{"formula": "SiHCl3 adsorbed on Si-terminated NiSi2(111)", "xc": "r²SCAN+rVV10//rev-vdW-DF2", "remark": "the same calculation in rev-vdW-DF2 missed its lab check", "Ead (negative = bound) [eV]": -0.41, "reaction energy to form it from the gases HCl, SiH4 and H2 [eV]": -2.94}
{"formula": "orthorhombic AlLuSi", "sg": "Cmcm", "case": "r2SCAN-optimized geometry with lattice parameters a < c < b", "xc": "HSE06 + Boltzmann transport with a constant mean free path", "remark": "the same calculation in r2SCAN missed its lab check; the mean Hall coefficient's sign depends on the scattering that is assumed; so anisotropic that a polycrystal's value can lie far from the mean", "low-field ordinary Hall constant at 295 K for a field applied along the a direction (positive if hole-like) [×10⁻¹⁰ m³/C]": -0.006, "295 K ordinary Hall coeff. (low field, B along b, − for electrons, + for holes) [×10⁻¹⁰ m³/C]": -0.588, "ordinary Hall resistivity per unit field ρH/B at 295 K for weak B along c (negative for electron-like conduction) [×10⁻¹⁰ m³/C]": 5.46, "ordinary Hall coefficient R0 in the weak-field limit at 295 K, averaged over directions (negative for electron-like carriers) [×10⁻¹⁰ m³/C]": 1.62}
{"formula": "phosphosilicate glass with one P to eight Si (modelled as Si32P4O74)", "case": "one H2O molecule, at one cell's lowest site, centred 2.53 Å from the nearest atom of the undisturbed glass, closest contact H to O 1.72 Å, at rest", "xc": "r²SCAN+rVV10", "remark": "the glass is a bond-switching model", "q_Bader(molecule) [e]": -0.01, "maximum intramolecular bond length d_max [Å]": 0.979, "Δr_max of the host atoms [Å]": 0.16, "deformation energy of the glass [eV]": 0.13}
{"formula": "defect of charge +2 consisting of holes self-trapped as a peroxide in amorphous InGaZnO4 obtained by cooling at 270 kelvin per picosecond", "case": "within a few Å of a VBM O site, initial bond lengths: O–Ga 1.86 Å, O–Zn 1.93 Å, O–In 2.09 Å", "xc": "DFT-HSE06", "remark": "a learned potential made the glass; not checked against measurements, and a related check on crystals missed; one site in one model", "(2+/0) CTL below the CBM [eV]": 1.82, "(2+/0) CTL above the VBM [eV]": 0.80}
{"formula": "alpha-quartz GeO2", "sg": "P3121", "case": "vacancy on the germanium sublattice (V(Ge)), charge -1, spin 1/2, about C1 symmetry, nucleus: Ge with 4 O at 1.73 to 1.74 Å, 4.42 Å from the atom with the most spin", "xc": "PBEsol on HSE06 geometries", "remark": "this charge is never the stable one; another electronic state than HSE06's", "Voronoi spin population of the atom [electrons]": 0.000}
{"formula": "clean monoclinic HfO2(001)", "case": "ordered monolayer of the carboxylic acid C19H38O2 (R-COOH → RCOO* + H*, R = octadecyl, H* on a surface anion), areal density 3.79 nm⁻², 1-molecule supercell", "xc": "rev-vdW-DF2", "remark": "this kind of calculation missed its lab check; includes a rearrangement of the surface", "d_SAM (top uncoated-surface atom to top adsorbate atom, excl. H) [Å]": 16.4}
{"formula": "orthorhombic (Pca2_1) Hf0.5Zr0.5O2(001) ferroelectric capacitor with Mo(110) electrodes at zero bias", "case": "8-cation-layer ordered-alloy film, bcc-Mo electrodes strained to the film lattice, monodomain, sharp interfaces, P relative to cubic fluorite, topmost cation layer fully substituted with Al, 1/2 O vacancies at the top interface per cation in that layer, P pointing away from the top electrode", "xc": "PBEsol with a finer k-mesh on r²SCAN+rVV10 geometries", "remark": "the same calculation in HSE06 missed its lab check", "Φn (P pointing away from the interface) [eV]": 2.40, "Schottky barrier for electrons ΦBn (P toward the contact) [eV]": 1.23, "Φp (P pointing away from the interface) [eV]": 1.64, "Schottky barrier for holes ΦBp (P toward the contact) [eV]": 2.81}
{"formula": "the reaction Al(Me-amd)Cl2* → Al(Me-amd)Cl* + Cl* on Al-terminated θ-CuAl2(001)", "case": "Me-amd: N,N'-dimethylacetamidinate", "xc": "rev-vdW-DF2", "remark": "this method puts whole depositions too far uphill", "ΔE of reaction with adsorbates at infinite separation [eV]": 0.00}
{"formula": "reaction SnCl3(OSiH3)⁺(g) → SnCl2(OSiH3)(g) + Cl⁺(g)", "xc": "ωB97M-V//ωB97X-D3(BJ)", "remark": "not checked against measurements; the ion is at best metastable", "D(0 K) [eV]": 6.06}
{"formula": "indium zinc oxide (amorphous, 5 In per 1 Zn)", "case": "In atom (neighbours O at 2.11, 2.14, 2.17, 2.17 and 2.30 Å; nearest metal Zn at 3.00 Å; 2.15 Å from the defect) at an O vacancy (charge +2; the missing O was bonded to 4 In; nearest metals In at 2.1 Å, In at 2.2 Å, In at 2.4 Å, In at 2.8 Å and In at 3.6 Å)", "xc": "r²SCAN ΔSCF", "remark": "not checked against measurements; a learned potential made the glass; without the cell's charged background, about 0.2 eV higher per unit of positive charge", "In 3d XPS binding energy shift vs. the mean over In atoms in the defect-free film [eV]": 0.52}
{"formula": "α-cristobalite SiO2 cut along the (101) plane and hydroxylated to 4.9 Q³ Si–OH groups per nm²", "case": "etch step (*O)3Si(OCH3) + HF(g) + H2O(g) → (*O)2SiF(OCH3) + *OH + H2O(g) (HF breaking the Si-O back bond, with H2O as the proton's relay), supercell cross-section 1.63 nm²", "xc": "rev-vdW-DF2//r²SCAN+rVV10", "remark": "not checked against measurements", "total adsorption energy of the two co-adsorbed reactants (negative for exothermic adsorption) [eV]": -1.33, "reaction energy ΔEr (free reactants → free products) [eV]": 0.40, "ΔE on going from isolated reactants to isolated products at the preferred site among those tested [eV]": -0.42}
{"formula": "C", "sg": "Fd-3m", "case": "interstitial C, charge -1, spin 1/2, about C2v symmetry, nucleus: C with 4 C at 1.50 to 1.55 Å, 3.53 Å from the atom with the most spin, mean of 4 alike", "xc": "DD-PBE0 on HSE06 geometries", "carbon-13 contact hyperfine coupling [MHz]": 12.1, "axial component b of the carbon-13 hyperfine tensor (A∥ = a + 2b) [MHz]": 1.23, "Voronoi spin population of the atom [electrons]": 0.009}
{"formula": "Si3N4", "case": "N PKA, β-Si3N4 type, PKA site: off 3-fold axes, CN = 3 (Si), cell: 182 atoms, 0 K, recoil tilt from a bond (PKA→neighbor) ≈ 3°, angle to a bonded neighbor = 3°, to c = 90°, impact parameter b = 0.1 Å for Si at 1.7 Å along the recoil direction, E_PKA = 46.9 eV, one trajectory", "xc": "r²SCAN molecular dynamics", "potential energy relative to the perfect crystal at 2.66 fs [eV]": 18.51, "potential energy relative to the perfect crystal at 3.6 fs [eV]": 32.26, "potential energy relative to the perfect crystal at 5.36 fs [eV]": 19.37, "potential energy relative to the perfect crystal at 8.17 fs [eV]": 5.44, "potential energy relative to the perfect crystal at 12.01 fs [eV]": 6.62, "potential energy relative to the perfect crystal at 17.83 fs [eV]": 22.18}
{"formula": "clean copper (111) surface", "case": "RuO4 adsorbed on a full inhibitor layer of pivalic acid (bound by tBuCOOH → C5H9O2* + ½ H2; 3.4 per nm²), simulation cell cross-section 1.48 nm²", "xc": "r²SCAN+rVV10", "remark": "not checked against measurements; the inhibitors move aside, over an unknown barrier", "energy change on adsorption of the intact molecule (negative if bound) [eV]": -3.64}
{"formula": "hydroxylated wurtzite ZnO(0001) surface with 5.6 OH per nm² in bridge sites", "case": "C atom (in C2F3O2; bonded to 2 O and C) of the adsorbed product of the step OH* + CF3COOH → O2CCF3* + H2O, coverage 0.92 × 10¹⁴ cm⁻²", "xc": "PBEsol ΔSCF on r²SCAN+rVV10 geometries", "remark": "not checked against measurements; the slab has an unscreened polarization field; the product may have lower forms; less sure, as electrons probably drifted into a level that the hole pulls down", "ΔBE(C 1s) vs. C bonded to 2 O and C in CF3COOH(g) [eV]": -4.22}
{"formula": "Ti_ad on free-standing monolayer PdSe2 (pentagonal)", "xc": "r²SCAN+rVV10", "remark": "not checked against measurements", "binding energy of the free neutral atom to the sheet (positive if bound) [eV]": 5.27}
{"formula": "isolated neutral C–Ru diatomic system", "case": "lowest-energy electronic solution found, vs. two non-interacting atoms", "xc": "scalar-relativistic LDA", "remark": "not checked against measurements", "interaction energy at a separation of 0.45 Å [eV]": 731.9, "interaction energy at a separation of 0.5 Å [eV]": 541.0, "interaction energy at a separation of 0.6 Å [eV]": 306.1, "interaction energy at a separation of 0.7 Å [eV]": 172.5, "interaction energy at a separation of 0.8 Å [eV]": 93.31, "interaction energy at a separation of 0.9 Å [eV]": 48.06}
{"formula": "one Ru atom on free-standing monolayer 1H-MoTe2 with one Te vacancy in the upper face", "case": "where it lands from below", "xc": "r²SCAN+rVV10", "net atomic charge of Ru from Bader analysis [e]": -0.10, "Hirshfeld atomic spin moment, Ru [μ_B]": 1.28, "spin moment of the whole cell (N↑ − N↓) [μ_B]": 2, "shortest Ru–Te interatomic distance [Å]": 2.49, "shortest Ru–Mo interatomic distance [Å]": 2.75}
{"formula": "a free-standing (101) film of 6 cation layers cut from polar orthorhombic (Pca21) Hf0.5Zr0.5O2", "case": "polar axis c, Hf and Zr in alternate planes, with 1 × (F⁻ added on the positive face and O replaced by F on the negative face) per 37 Å² cell", "xc": "r²SCAN+rVV10", "remark": "not checked against measurements", "specific surface energy (mean of both faces, relative to the crystal and free HF and H2O at 0 K) [J/m²]": 1.27, "formation energy relative to bulk monoclinic P21/c and gas-phase HF and H2O at 0 K [meV per cation]": 524.8, "bulk energy of the parent phase with respect to monoclinic P21/c bulk [meV per cation]": 38.7, "formation energy per surface charge pair from the bare film and HF, with H2O as byproduct (negative values are favorable) [eV]": -4.019, "electron potential energy in vacuum outside the positive polar surface minus that outside the negative one [eV]": -0.33, "change in ionization potential relative to the bare film (from the bulk VBM, averaged over both surfaces) [eV]": 0.44}
{"formula": "adsorbed SiCl2I2 on Si-terminated CoSi2(111)", "xc": "detailed balance with unit sticking on rev-vdW-DF2", "remark": "this method missed its lab check on binding energies", "log10(k_des/s⁻¹) at 200 °C": 11.8, "log10(k_des/s⁻¹) at 300 °C": 12.7, "log10(k_des/s⁻¹) at 400 °C": 13.3}
{"formula": "isolated neutral V–Au diatomic system", "case": "lowest-energy electronic solution found, vs. two non-interacting atoms", "xc": "scalar-relativistic MP2", "remark": "not checked against measurements", "interaction energy at a separation of 1.4 Å [eV]": 22.63, "interaction energy at a separation of 1.6 Å [eV]": 8.289, "interaction energy at a separation of 1.8 Å [eV]": 1.861, "interaction energy at a separation of 2 Å [eV]": -1.029, "interaction energy at a separation of 2.2 Å [eV]": -2.300}
{"formula": "c-[C(C(CH)(CH3))CHCHC(CH3)CHCH]* + O* → c-[C(C(C)(CH3))CHCHC(CH3)CHCH]* + OH* on Ru(0001)", "xc": "harmonic transition-state theory on rev-vdW-DF2", "remark": "this method missed its lab check on barriers", "log10 of the forward rate coefficient in s⁻¹ per surface site at 200 °C, for unit coverages of the reactants": -1.5, "log10 of the forward rate coefficient in s⁻¹ per surface site at 300 °C, for unit coverages of the reactants": 1.1, "log10 of the forward rate coefficient in s⁻¹ per surface site at 400 °C, for unit coverages of the reactants": 3.0, "log10(k_rev/s⁻¹) at 300 °C, per site at unit coverages": 5.0}
{"formula": "β-SiC", "case": "fluorine interstitial defect (F(i)), -1 charge state, excluding phonon scattering by free carriers", "xc": "r²SCAN + T-matrix and Boltzmann transport", "remark": "this method missed its lab check on dopants that give free carriers; the defect's scattering is probably a little low; may not be converged in the phonon mesh", "κph (T = 300 K, n_def = 1 × 10¹⁷ cm⁻³) [W/(m K)]": 505, "lattice thermal conductivity at room temperature for a defect concentration of 1 × 10¹⁸ cm⁻³ [W/(m K)]": 500, "kL (300 K, defect conc. 1e19 cm⁻³) [W/(m K)]": 461, "κ_latt(300 K) at a defect concentration of 1×10²⁰ cm⁻³ [W/(m K)]": 314, "300 K lattice thermal conductivity at a defect density of 1E21 cm-3 [W/(m K)]": 147}
{"formula": "gas-phase reaction Mo(CO)5(PMe3) → Mo(CO)4(PMe3) + CO", "xc": "a collision-limit estimate on ωB97M-V//PBE0-D3(BJ)", "remark": "not checked against measurements", "log10(k∞,max/s⁻¹) at 200 °C": 0.0, "log10(k∞,max/s⁻¹) at 300 °C": 3.1, "log10(k∞,max/s⁻¹) at 400 °C": 5.2}